First-principles data

compound & symmetry & system & method & remark & result \\
\hline
gallium(III) oxide (Ga$_{2}$O$_{3}$) & #12 & isostructural with β-Ga2O3, lattice constants a > c > b, 104° between a and c & DFT-r2SCAN & - & a 12.273 Å; lattice parameter b 3.045 Å; c-axis lattice parameter 5.818 Å; β 103.79 deg \\
gaseous GaClBr⁺ & - & singlet, cation of: bromochlorogallium & ωB97X-D3(BJ) & - & harmonic vibrational frequency of mode 1 of 4 (ascending order) 104 1/cm; harmonic vibrational frequency of mode 2 of 4 (ascending order) 104 1/cm; harmonic vibrational frequency of mode 3 of 4 (ascending order) 330 1/cm; harmonic vibrational frequency of mode 4 of 4 (ascending order) 574 1/cm \\
amorphous In-Ga oxide (In:Ga = 1:1) & - & O atom (bonded to 1 In and 2 Ga; 3.35 Å from the defect) at an O vacancy holding two H (charge +2; as one H on metal and a hydroxyl; the missing O was bonded to 2 In and 1 Ga; nearest metals Ga at 1.9 Å, In at 2.3 Å, In at 2.3 Å, Ga at 3.6 Å and In at 3.7 Å) & LAK on r2SCAN geometries & such values missed their lab check; a learned potential made the glass & C_Q(¹⁷O) 4.18 MHz \\
the reaction TiCpCl3* → Ti(cyclo[CCHCHCHCH])Cl3* + H* on Si-terminated C54-TiSi2(111) precovered with 8.8 Cl per nm² & - & 1.36 nm² cell & harmonic transition-state theory on RPBE//rev-vdW-DF2 & the barrier may be too high, as the path starts above the reactants' lowest state; the surface itself rearranges; counts from the reactant's rearranged layer; the top may be too high, as its layer is in a higher form than the reactant's; the search may have missed a lower arrangement of the layer; may include a further rebuilding of the surface; may be too fast, as any rise to the separated fragments isn't counted & log₁₀ of the reaction probability per gas-surface collision at 300 °C, without blocking by the layer -38.1 \\
bare Ru(0001) surface & - & reaction HfCp(NMe2)3 → C11H22HfN3* + H* (by C-H scission; HfCp(NMe2)3 = (cyclopentadienyl)tris(dimethylamido)hafnium) at a full inhibitor layer of HCOOH (bound by HCOOH → CHO2* + ½ H2; 7.6 per nm²), less one molecule per cell,, 1.57 nm² supercell, gas pressure 10 Pa & transition-state theory on rev-vdW-DF2//r2SCAN+rVV10 & not checked against measurements; a product has no bond to the surface, and might desorb; an unconfirmed saddle; the inhibitors move aside, over an unknown barrier; with estimated vibrations & log k$_{b}$ (base 10, backward reaction, s⁻¹) at 250 °C 11.6 \\
surface decomposition of CH$_{2}$OH* to HCHO* + H* on the Si termination of NiSi$_{2}$(111) & - & - & harmonic transition-state theory on optB88-vdW//rev-vdW-DF2 & the same calculation in rev-vdW-DF2 missed its lab check on barriers & log10 k$_{f}$(200 °C) in s⁻¹ 3.7; log10 k$_{f}$(300 °C) in s⁻¹ 5.1; log10 k$_{f}$(400 °C) in s⁻¹ 6.1; log10 of the backward rate constant in site⁻¹ s⁻¹ at 300 °C and unit coverages 2.1 \\
a-InGaZnO (In:Ga:Zn = 2:1:3) & - & O atom (bonded to 2 In and 2 Zn; to 3 In and 2 Zn without the defect; 2.82 Å from the defect) at an O vacancy holding one H (charge +1; as H on metal; the missing O was bonded to 1 In and 2 Zn; nearest metals Zn at 2.0 Å, Zn at 2.2 Å, In at 2.5 Å, Zn at 3.0 Å and In at 3.1 Å) & DFT-r2SCAN & such values missed their lab check; a learned potential made the glass & C_Q(¹⁷O) -2.55 MHz; quadrupolar asymmetry 0.37 \\
gallium phosphide (GaP) & - & phosphorus–gallium divacancy (V$_{P}$–V$_{Ga}$), charge -1, spin 1/2, about Cs symmetry, nucleus: P with 4 Ga at 2.33 to 2.38 Å, 2.33 Å from the atom with the most spin, mean of 2 alike & PBEsol on HSE06 geometries & this charge is never the stable one & spin density integrated over the atom's Voronoi cell 0.031 electrons \\
additional Si adatom on Rh(111) already carrying 9.9 Si atoms/nm² & - & supercell area of 1.01 nm² & rev-vdW-DF2 & this method missed its lab check on clean surfaces & formation energy (reference species: SiH$_{4}$(g), H$_{2}$(g)) -0.65 eV; change in adsorption energy relative to the clean surface (positive = weaker binding) 0.84 eV \\
monoclinic ZrO2 & P21/c & Ta on Zr's site next to a vacancy of Zr, in the lowest form on its migration path & DFT-HSE06 & a rival form or path lies close; not checked against measurements & charge-state -3 relaxation volume, Fermi level pinned to the valence band edge 2.1 Å³; relaxation volume in charge state -3 with the Fermi level at the conduction band minimum 3.8 Å³ \\
rutile phase of TiO$_{2}$ & - & (101) film strained 50% of the way to the lattice of SnO2, space group P1, the ideal rutile cell's axes & DFT-PBEsol & the same calculation in r2SCAN+rVV10 missed its lab check; r2SCAN+rVV10 missed a lab check of how strain shifts anatase's soft mode; undoped rutile TiO2 comes out much too soft & soft TO mode frequency for E ∥ a 87 1/cm; soft-mode frequency along the b axis 81 1/cm; frequency of the c-polarised soft phonon 87 1/cm; Δε$_{soft}$/ε$_{ion}$ along a 0.52; soft-mode fraction of the ionic dielectric tensor component ε$_{ion}$,bb 0.13; c-axis soft-mode contribution normalized to the c-axis ionic dielectric constant 0.73 \\
CoCp2 adsorbed on bare NiAl(110) & - & coverage 1.08 per nm², intact & r2SCAN+rVV10 & - & minimum non-bonding separation of adsorbate H from surface Ni 2.84 Å; largest Δd(Co-C) on adsorption -0.076 Å; largest C-C bond length change upon adsorption 0.020 Å \\
gas-phase dissociative ionization e⁻ + tBuBr → tBu + Br⁺ + 2 e⁻ & - & parent molecule: tert-butyl bromide & B2GP-PLYP-D3(BJ)//ωB97X-D3(BJ) & this method's mean absolute error is over its lab check's limit & thermodynamic threshold (T = 0 K) 14.56 eV \\
clean m-HfO$_{2}$(001) & - & intact adsorbed acetylacetone (enol), 0.95 nm⁻² coverage & r2SCAN on r2SCAN+rVV10 geometries & the surface is metastable, as it has a lower form; at best metastable, as a reacted form is lower; a bond of the surface opens & change in vacuum level on adsorption (after minus before) -0.53 eV \\
amorphous In2O3 & - & In atom (bonded to 6 O; 2.67 Å from the defect) at interstitial H (charge +1; as a hydroxyl; nearest metals In at 2.5 Å, In at 2.6 Å, In at 2.7 Å, In at 2.8 Å and In at 3.0 Å) & LAK on r2SCAN geometries & such values missed their lab check, which had only other elements; a learned potential made the glass; the sign means little, as η is near 1 & ¹¹⁵In quadrupolar coupling constant C_Q -159 MHz \\
adatom of H on free-standing monolayer MoS2 (2H) under 4% biaxial tension & - & - & rev-vdW-DF2 & - & charge state with the lowest formation energy at midgap E$_{F}$ 1 e \\
reaction PHBr$_{2}$(g) + e⁻ → PBr$_{2}$⁺(g) + H⁻(g) + e⁻ & - & - & CCSD(T)//ωB97X-D3(BJ) & not checked against measurements & thermodynamic threshold (T = 0 K) 10.75 eV \\
substitutional N on the O site in amorphous Ga-Zn-O (Ga:Zn = 2:1) & - & charge -1, as a nitride ion, with N bonded to Ga at 1.85 Å, Ga at 1.85 Å, Ga at 1.89 Å, Zn at 2.43 Å & DFT-r2SCAN & a learned potential made the glass & wavenumber of the highest harmonic normal mode of the defect in a frozen host 788 1/cm; Bader effective charge of that N -1.64 e \\
amorphous In-Ga-Zn oxide (In:Ga:Zn = 1:1:2) & - & O atom (bonded to 1 In and 3 Zn; 3.73 Å from the defect) at an O vacancy (charge 0; the missing O was bonded to 1 In and 3 Zn; nearest metals In at 1.6 Å, Zn at 1.8 Å, Zn at 2.3 Å, Zn at 2.4 Å and Ga at 3.6 Å) & HSE06 on r2SCAN geometries & such values missed their lab check; a learned potential made the glass & C_Q(¹⁷O) 3.07 MHz \\
GaAl$_{7}$N$_{8}$ & #8 & substitutional P on the Ga site (P$_{Ga}$), ordered alloy & r2SCAN with HSE06 band edges & the host's gap may be too narrow & (+2/0) charge transition level above the VBM 4.03 eV; (+2/0) charge transition level below the CBM 1.20 eV \\
reaction WHCl$_{4}$(g) + e⁻ → WHCl$_{3}$⁺(g) + Cl⁻(g) + e⁻ & - & - & PBE0-D3(BJ)//ωB97X-D3(BJ) & not checked against measurements & thermodynamic threshold (T = 0 K) 7.64 eV \\
CuAu-I GaAlAs$_{2}$ & - & substitutional Sn on the As site (Sn$_{As}$), ordered alloy & DD-RSH-CAM & - & nearest-neighbor Sn-Al distance (charge state 0) 2.58 Å; displacement of Sn from the lattice site in charge state 0 0.09 Å \\
V + I dissociation channel of the isolated VI molecule & - & - & ωB97M-V//ωB97X-D3(BJ) & not checked against measurements; includes a large, rough spin-orbit shift; a ground state's spin is unsure & ΔE$_{diss}$(0 K) 2.89 eV \\
H-terminated Si(111) (one H per surface Si atom) & - & etch step (*Si)3Si• + NF3(g) → (*Si)3SiF + NF2(g) (the dangling bond taking F from NF3), cell area 1.15 nm² & r2SCAN+rVV10 & - & Si-F distance at the transition state (a bond that the reaction forms) 2.58 Å; scissile F–N bond length in the transition structure 1.54 Å; lower limit of the transition-state imaginary vibrational frequency 429 1/cm \\